Calculated properties

rhombohedral B$_{3}$Ba$_{3}$InO$_{9}$ in R$\bar{3}$, #148; r2SCAN; crystal density: 5.27 g cm⁻³; energy relative to the most stable decomposition products: -35 meV atom⁻¹; cohesive energy E$_{c}$: 6.12 eV per atom
orthorhombic scandium oxide hydroxide in Pmn2$_{1}$, #31; r2SCAN+rVV10; energy relative to the most stable decomposition products: 8 meV atom⁻¹
rhombohedral As$_{2}$Cu$_{4}$Sr in R$\bar{3}$m, #166; PBE; crystal density: 6.75 g cm⁻³; energy relative to the most stable decomposition products: 34 meV atom⁻¹; cohesive energy E$_{c}$: 3.44 eV per atom; DOS(E$_{F}$): 0.23 per eV per atom
orthorhombic platinum monoboride in Cmcm, #63; r2SCAN; crystal density: 15.82 g cm⁻³; energy relative to the most stable decomposition products: 326 meV atom⁻¹; cohesive energy E$_{c}$: 5.82 eV per atom; DOS(E$_{F}$): 0.33 per eV per atom [experiment: PtB (hexagonal, P63/mmc): density 17.25 g/cm³ (theoretical density from lattice)]
AlIn$_{3}$As$_{2}$Sb$_{2}$ grown cation-first on InAs that is strained by +0.25%; our DFT code (r2SCAN) (remark: positive if it keeps its carrier in the second material); offset between the valence band maxima: -0.275 eV; conduction band edge offset: 0.488 eV
orthorhombic O$_{2}$ScTeY in Cmmm, #65; HSE06; calculated direct band gap: 1.63 eV; crystal density: 5.50 g cm⁻³; energy relative to the most stable decomposition products: 49 meV atom⁻¹
monoclinic Li$_{4}$O$_{6}$Os in C2/m, #12, (010) surface plane; HSE06, with the vacuum from r2SCAN+rVV10; IP_HSE06: 7.16 eV; HSE06 electron affinity of the most stable surface: 5.00 eV
tetragonal GaSnZr in I4/mmm, #139; r2SCAN; calculated band gap E$_{g}$: 0.00 eV
LaPtGeSi2 in I4mm, (100) surface; RPBE; ΔE_H (RPBE): 0.04 eV; E$_{ads}$ of CH$_{3}$ (RPBE): 0.76 eV; RPBE ΔΔE_ads (H − CH$_{3}$): -0.73 eV
gallium-doped silicon grown at 1200 °C with a dopant concentration of 10^19.85 cm⁻³; VASP (PBEsol with hybrid band edges); log10 of the hole concentration in cm⁻³: 19.85; acceptor ionization energy: 0.0431 eV; dopant supersaturation: -0.110 eV
−2% strained Rh(111); RPBE; minimum site-exchange energy with the second layer: 0.00 eV; energy of adsorbed OH above the scaling-relation value: 0.04 eV
monoclinic Br$_{2}$OSn in C2/m, #12; r2SCAN; electronic contribution to the dielectric constant from r2SCAN: 4.27
As in Al8Ga28N36; VASP (PBE+U); trap level above the valence band edge: 0.3470 eV; common logarithm of the hole capture coefficient C$_{h}$: -6.44 cm³/s; DLTS T$_{max}$: 166 K; E$_{PL}$: 3.14 eV
bis(dimethylamino)germane at 100 °C; B3LYP-D3(BJ) energies with OrbMol vibrations in transition-state theory and a hole-coating simulation; log₁₀ of the slower surface's fractional coverage θ$_{slow}$: -8.18
tetragonal O$_{10}$P$_{2}$TaV in P4/n, #85; r2SCAN; crystal density: 4.67 g cm⁻³; energy relative to the most stable decomposition products: 37 meV atom⁻¹; cohesive energy E$_{c}$: 6.00 eV per atom
P-doped Si (3.5×10¹⁴ cm⁻³); VASP (PBEsol); E$_{b}$: 36.6 meV; ⟨r²⟩^(1/2): 3.11 nm; freeze-out temperature: 53.2 K
rhombohedral zirconium(I) chloride in R$\bar{3}$m, #166; r2SCAN+rVV10; crystal density: 4.65 g cm⁻³; energy relative to the most stable decomposition products: -57 meV atom⁻¹; DOS(E$_{F}$): 0.23 per eV per atom
tetragonal Al$_{2}$TcTi in P4/mmm, #123; PBEsol; net magnetization: 0.00 μB per atom
RbAuF6 in Pa-3, no spin; r2SCAN; calculated band gap E$_{g}$: 2.95 eV
sodium-doped Cu$_{2}$O with a dopant concentration of 10^15 cm⁻³, grown at 1100 °C and anion share 1; HSE06 with PBEsol spin-orbit and vibrational shifts; acceptor ionization energy: 0.145 eV
Tl2Cd2O3 in C2/m, (001) surface; r2SCAN+rVV10; specific surface energy: 0.27 J/m2
antifluorite dipotassium monoxide in Fm$\bar{3}$m, #225; r2SCAN; shear modulus: 15 GPa; tensile modulus: 39 GPa
Y3Te2Se2 in R-3m; optB86b-vdW; crystal density: 5.39 g cm⁻³; energy relative to the most stable decomposition products: 118 meV atom⁻¹; DOS(E$_{F}$): 0.28 per eV per atom
sulfur-bridged dimer H$_{3}$CO–Si(O)–S–Si–H; PBE; strain plus steric repulsion energy: 0.80 eV per dimer; ionization energy: 4.27 eV
tetragonal Al$_{2}$CaIr$_{2}$ in P4/nmm, #129; PBE; net magnetization: 0.00 μB per atom
trigonal Cl$_{2}$F$_{8}$Ra$_{5}$ in P3m1, #156; r2SCAN; crystal density: 6.80 g cm⁻³; energy relative to the most stable decomposition products: 56 meV atom⁻¹; cohesive energy E$_{c}$: 4.91 eV per atom
trigonal ordered In$_{0.5}$Ga$_{0.5}$BO$_{3}$ in P312, #149; r2SCAN+rVV10; crystal density: 5.24 g cm⁻³; energy relative to the most stable decomposition products: 76 meV atom⁻¹; cohesive energy E$_{c}$: 5.84 eV per atom
L12 AlZr$_{3}$; PBE; net magnetization: 0.00 μB per atom
TaNiAs in Pnma; r2SCAN; crystal density: 12.41 g cm⁻³; energy relative to the most stable decomposition products: 30 meV atom⁻¹; cohesive energy E$_{c}$: 5.61 eV per atom; DOS(E$_{F}$): 0.12 per eV per atom
cubic InPt$_{2}$Zr in Fm$\bar{3}$m, #225; r2SCAN; net magnetization: 0.00 μB per atom
NaHf4Os3Au2 in P4/mmm, (001) surface; r2SCAN; E$_{vac}$ − E$_{F}$: 1.70 eV
4H-SiC, doped with 10^18.8 cm⁻³ Al and 10^19.8 cm⁻³ Ge, grown at 2200 °C with anion share 1; VASP (PBEsol with hybrid band edges) (remark: in holes, at the solubility limit); common logarithm of the doping limit per cubic centimetre: 18.09